First-principles data

compound  space group  case  method  remark  result
BN  F-43m  pair made of carbon incorporated on the boron sublattice and carbon incorporated on the boron sublattice (C<sub>B</sub>–C<sub>B</sub>), charge -1, spin 1/2, about C1 symmetry, nucleus: B with 4 N at 1.53 to 1.56 Å, 2.5 Å from the atom with the most spin  r2SCAN on HSE06 geometries  this charge is never the stable one; the sign means little, as η is near 1  ¹¹B quadrupolar coupling constant C<sub>Q</sub> 0.37 MHz
GaN  -  pair made of boron incorporated on the gallium sublattice and calcium incorporated on the gallium sublattice (B<sub>Ga</sub>–Ca<sub>Ga</sub>), charge 0, spin 1/2, about Cs symmetry, nucleus: B with 3 N at 1.45 to 1.54 Å, part of the defect, 2.9 Å from the atom with the most spin  hybrid DFT (HSE06)  -  ¹¹B quadrupolar coupling constant C<sub>Q</sub> 3.37 MHz; η<sub>Q</sub> 0.28; N↑ − N↓ in the atom's Voronoi cell -0.001 electrons; p-orbital spin population in the atom's PAW sphere -0.004 electrons
4H-SiC  -  pair made of boron incorporated on the silicon sublattice and sulfur incorporated on the carbon sublattice (B<sub>Si</sub>–S<sub>C</sub>), 4H polytype, charge 0, spin 1/2, on the hexagonal site of C and the hexagonal site of Si, about Cs symmetry, nucleus: B with 3 C at 1.69 Å and 1 S at 2.09 Å, part of the defect, 3.61 Å from the atom with the most spin  hybrid DFT (HSE06)  the cell is far too small for this state; sensitive to the k-mesh  ¹¹B quadrupolar coupling constant C<sub>Q</sub> 2.90 MHz; η<sub>Q</sub> 0.02; N↑ − N↓ in the atom's Voronoi cell 0.001 electrons
MgO  -  pair made of boron incorporated on the magnesium sublattice and titanium incorporated on the magnesium sublattice (B<sub>Mg</sub>–Ti<sub>Mg</sub>), charge +2, spin 1/2, about C1 symmetry, nucleus: B with 3 O at 1.40 Å and 3 Mg at 2.43 Å, part of the defect, 3.67 Å from the atom with the most spin  r2SCAN on HSE06 geometries  -  ¹¹B quadrupolar coupling constant C<sub>Q</sub> 3.48 MHz; N↑ − N↓ in the atom's Voronoi cell 0.000 electrons